DFT results

With r2SCAN+rVV10, we obtain for CrMn2Br6 (C2/m, No. 12) (remark: doubtful) an average electron effective mass of 1.96 m_0. Calculations on metacinnabar (HgS) (-3.6% axial strain along [111] at fixed cross-section) with r2SCAN-L yield an energy relative to the unstrained structure of 9.116 meV per atom and a uniaxial stress (tension positive) of -2.853 GPa. With vdW-DF3-opt1, we obtain for C10H8N2 (P21/c, No. 14) (remark: doubtful: it includes the strain energy of another functional's geometry) a formation energy per atom of 0.13 eV/atom. Calculations on Nb10W (C2/m, No. 12) with r2SCAN yield a density of 9.451 g cm⁻³, a mean NN distance of 2.811 Å, a unit-cell parameter a of 13.52 Å, a unit cell dimension b of 4.663 Å, a unit-cell edge length c of 7.143 Å and a conventional unit cell angle β of 119.7 deg. Calculations on Fe4CoAs4 (I4/m) with MACE-MPA-0 (machine-learned potential) yield an average volume per atom of 14.1 Å^3/atom. Calculations on KAlTe2 (P42/m) (-3% biaxial strain in the (001) plane) with r2SCAN yield an average volume per atom of 46.0 Å^3/atom. Calculations on Cs2Ba2STe2 (C2/m, No. 12) with HSE06 yield a calculated direct band gap of 2.834 eV and a directional harmonic mean hole mass ⟨1/m_h*⟩⁻¹ of 0.586 m_0. Calculations on ZnMn2TiO6 (R3) (+1.5% biaxial strain in the (0001) plane) with PBEsol+DMFT yield a largest screened d-shell local moment in the paramagnetic phase of 4.791 μB and a largest instantaneous d-electron local moment of 4.812 μB. With PET-OMat-S (machine-learned potential), we obtain for Co4Pd5PtNi2 (P1) (P1 order with 25% unlike pairs) an energy relative to the P1 ordering with 40% unlike pairs of -10.18 meV per atom. Calculations on CdIn2SnAs3P (Cm) (Cm order with 67% unlike pairs) with CAM-B3LYP yield a calculated energy band gap of 2.83 eV. Calculations on SiBi4Se7 (P-3m1, No. 164) with rVV10 (remark: doubtful: the gap is so narrow that the bands may be inverted) yield an average electron effective mass of 0.13 m_0. With HSE06, we obtain for Cs2NiH5 (P4/mmm, No. 123) a compression modulus of 20 GPa. With r2SCAN+rVV10, we obtain for Ge3SSe2Te3 (P3m1) a density of 5.820 g cm⁻³, a mean NN distance of 2.629 Å, a unit-cell parameter a of 3.656 Å, a unit-cell edge length c of 19.49 Å and an average distance from the Ge site to its 6 nearest neighbors of 2.674 Å. With r2SCAN, we obtain for Ti2Co3Zn (R-3m, No. 166) a N(E) within ~0.2 eV of E_F of 1.247 states/eV per atom, a modulus of rigidity (Hill average) of 91.36 GPa, a Young's modulus E in the Hill approximation of 238.0 GPa, an elastic tensor component C11 of 340.5 GPa, an elastic tensor component C12 of 118.8 GPa and an elastic tensor component C13 of 139.0 GPa. Calculations on CoRh6Pd (P4/mmm, No. 123) with r2SCAN (remark: doubtful) yield an average volume per atom of 13.6 Å^3/atom. With PBEsol, we obtain for VSnGe (P3112) an average volume per atom of 16.7 Å^3/atom.